Computed values

Q: What does HSE12s give for a neutral S monovacancy (next to 2 Mo and 1 W) in a sheet of WMoS2Te2 (supercell of 36 atoms) (remark: doubtful)?
A: The ionization potential is 4.48 eV.

Q: What does r2SCAN+D3(BJ) give for trigonal K3Cl2I (space group P-3m1)?
A: The E_form is -2.16 eV atom⁻¹.

Task: estimate the rVV10 result for a Sb-for-Sn substitution (site 1 of 2) in trigonal HfSn2Pt2S10 (space group P3m1) (1 of 6 replaced).
Answer: substitutional energy 0.96 eV

Task: estimate the DFT-LDA result for Pb substituting for Al (site 4 of 4) in Al2BP2As (space group P3m1) (1 in 16) (remark: doubtful: it includes the strain energy of another functional's geometry).
Answer: substitutional energy 2.70 eV